First-principles data

When a sheet of 2H-VS2 [P63/mmc] (4 layers) is calculated with PBE+D3(BJ), the density of states within about 0.2 eV of the Fermi level is 0.389 states/eV per atom, the spin polarisation near the Fermi level is -29.06 % and the largest spin moment on one atom is 0.781 μB.

When a Vac_Hg⁰ center in A15 Ti₃Hg (32-atom supercell, Ti-rich conditions) is calculated with PET-OMAD-S (machine-learned potential), the formation energy is 2.56 eV.

When rhombohedral ordered Hf₀.₆Zr₀.₄N [R3̄m] is calculated with PBE, the density of states within about 0.4 eV of the Fermi level is 0.327 states/eV per atom.

When RbPb2AsBr2 [P-6m2] is calculated with r2SCAN, the lattice constant a is 4.335 Å, the lattice constant c is 12.44 Å, the density is 6.026 g/cm³, the mean distance to the nearest neighbour is 3.200 Å and the shortest distance between two atoms is 3.032 Å.

We ran PBE on the (100) tetragonal platinum dialuminide surface [I4/mcm] (12.2 Å thick film) and found that its work function is 4.01 eV.

We ran PBEsol on a Vac_Ir⁰ center (site 4 of 6) in monoclinic Ti₅MoIr₆ [Pm] (24-atom simulation cell) and found that its density of states within about 0.4 eV of the Fermi level is 0.733 states/eV per atom.

We ran PBE on a 2D form of hafnium disulfide and found that its electron affinity is 5.09 eV.

We ran r2SCAN+D3(BJ) on an Oᵢ⁰ center in trigonal ordered In₀.₂₅Ga₀.₇₅S [P3m1] (32-atom supercell, referenced to the pure elements) and found that its formation energy is -2.49 eV.

When a sheet of W2SSe3 [Pmn21] (2 layers) is calculated with PBE+D3(BJ) (remark: doubtful), the ionization potential is 5.26 eV.

We ran LDA on the (0001) surface of β-Si3N4 [P63/m] (4.4 Å film) (remark: doubtful: it includes the strain energy of another functional's geometry) and found that its surface energy is 3.23 J/m². In experiments on Si3N4 (phase not stated), the mean surface energy is 1.8 J/m² (powder, clean, not oxidised).

We ran LDA on the (100) tetragonal CoGa₃ surface [P4₂/mnm] (9.4 Å thick film) and found that its work function is 4.57 eV.

When the (100) surface of K2Na3Cl5 [I4/mmm] (4.2 Å film) is calculated with r2SCAN0+D4, the computed smallest direct gap is 6.990 eV.

We ran PBEsol on the (11-20) surface of Mg3ZnS4 [R-3m] (3.6 Å film) and found that its electron affinity is 3.19 eV.

When a Vac_S⁰ center (next to 4 W and 2 Zr) in orthorhombic ZrWS₂ [Pmm2] (32-atom supercell, referenced to the pure elements) is calculated with PET-OMat-S (machine-learned potential), the formation energy is 1.78 eV.

When a 2D form of rhombohedral bismuth selenide (1 monolayer) is calculated with LDA, the hole mass (harmonic mean over directions) is 0.612 m_e.

We ran LDA on the (11-20) surface of Al3BAs4 [R3m] (5.8 Å film) and found that its mean distance to the nearest neighbour is 2.251 Å, its distance between the film's outermost nuclei is 4.570 Å and its shortest distance between two atoms is 1.758 Å.

We ran PBEsol on the (110) surface of NbTe4 [P4/mcc] (18.4 Å film) and found that its mean distance to the nearest neighbour is 2.835 Å, its distance between the film's outermost nuclei is 17.79 Å and its shortest distance between two atoms is 2.749 Å.

We ran r2SCAN+D3(BJ) on a 2D form of monoclinic Hf₃S₂Se₂Te₂ [C2/m] (1 monolayer) and found that its formation energy is -1.38 eV per atom.

When As substituting for Sn (site 2 of 7) in Ge5Sn7 [Cm] (14.3% As) is calculated with PBEsol, the lattice constant a is 22.18 Å, the lattice constant b is 4.448 Å, the lattice constant c is 7.041 Å, the mean distance from the doped site to its 4 nearest neighbours is 2.585 Å and the change in volume per atom is -2.235 %.

When a Co_Ni⁰ center (site 2 of 2) in orthorhombic CoNi₃Si₈ [Pmmm] (24-atom supercell, referenced to the pure elements) is calculated with LDA (remark: doubtful: it includes the strain energy of another functional's geometry), the formation energy is -0.55 eV.

When N substituting for O (next to 2 Ta) in TaNbO5 [Pm] (1 in 20) is calculated with vdW-DF2 (remark: doubtful: it includes the strain energy of another functional's geometry), the substitution energy is 4.84 eV.

We ran HSE06@PBE on the (110) gallium arsenide surface (4.1 Å thick film) and found that its computed smallest direct gap is 2.374 eV. Experimentally, bulk GaAs (F-43m) has a band gap of 1.42 eV (298 K, direct).

When an As_S center (next to 3 Hf) in trigonal HfTiS₂Se₂ [P3m1] (site fraction 1/8) is calculated with rVV10, the lattice constant a is 3.633 Å, the lattice constant c is 11.84 Å, the mean distance from the doped site to its 3 nearest neighbours is 2.676 Å and the change in volume per atom is -0.849 %.

We ran PBE on a (001) film of InTe (about 9 Å thick, with Zn for the outermost In) and found that its work function is 4.39 eV.

When a Vac_Cd⁰ center (site 1 of 2) in monoclinic PbCd₂Zn₃Se₆ [Cm] (36-atom supercell, referenced to the pure elements) is calculated with PBE, the formation energy is 2.74 eV.

We ran HSE06 on a sheet of ZrSSe and found that its computed band gap is 1.46 eV.

When the (010) monoclinic Co₂Ag₂Al₃ surface [Cm] (7.1 Å thick film) is calculated with PBE, the surface energy is 1.60 J/m².

We ran PBE on a neutral Tl vacancy in Ti6AlTlN2 [Fm-3m] (40-atom cell) (remark: doubtful: the average over energy may be far from the value at the Fermi level itself, and can even change the other way) and found that its density of states within about 0.4 eV of the Fermi level is 0.949 states/eV per atom.

We ran LDA on rhombohedral Zn₃S₂Se [R3m] and found that its computed smallest direct gap is 1.715 eV.

When monoclinic Si₃CGe₂ [Cm] is calculated with GFN1-xTB (tight binding), the density of states within about 0.4 eV of the Fermi level is 0.082 states/eV per atom.

We ran PBEsol on a neutral P vacancy (next to 2 Al and 2 Ga) in AlGa2P3 [I-4m2] (30-atom cell) and found that its largest spin moment on one atom is 0.104 μB.

We ran PET-MAD-S 1.6+D3(BJ) (machine-learned potential) on a 2D form of trigonal MoSSe [P3̄m1] (N = 4 layers) and found that its cleavage energy is 0.48 J/m².